With r2SCAN on HSE06 geometries, we obtain for substitutional molybdenum (Mo(Si)) in elemental silicon (charge -1, spin 1/2, about D2d symmetry, nucleus: Si with 4 Si at 2.35 to 2.36 Å, 3.87 Å from the atom with the most spin, mean of 8 alike) an atomic spin population (Voronoi partitioning) of 0.005 electrons. Calculations on O on C's site next to a vacancy of C in 4H-SiC (space group P63mc) (4H polytype, charge -1, spin 1/2, on the hexagonal site of C and the quasi-cubic site of C, about Cs symmetry, nucleus: Si with 3 C at 1.89 to 1.94 Å and 1 Si at 2.30 Å, 2.3 Å from the atom with the most spin) with HSE yield an atomic spin population (Voronoi partitioning) of 0.015 electrons, an integrated s spin density inside the atomic PAW sphere of -0.003 electrons, a spin-up minus spin-down p occupation in the atom's PAW sphere of -0.003 electrons and a d-orbital spin population in the atom's PAW sphere of 0.006 electrons.